RPBE ΔSCF on r2SCAN+rVV10 geometries gives a surface Ru atom (bonded to H, O and 9 Ru, and to Ge of the adsorbate; 1.0 Å below the adsorbate-free surface's top heavy atom) beside reacted GeH4 (split into GeH3 (on Ru) and H (on Ru)) on (2×2)-O_hcp/Ru(0001) at θ_O = 0.25 (adsorbate coverage of 0.99 per nm²) (remark: its lab check passed, but had no case like this; other products may be lower) a core-level Ru 3d5/2 binding energy (from the Fermi level, calibrated to one measured line) of 280.00 eV and a core-level Ru 3d5/2 binding-energy shift (relative to the substrate's own line) of 0.00 eV.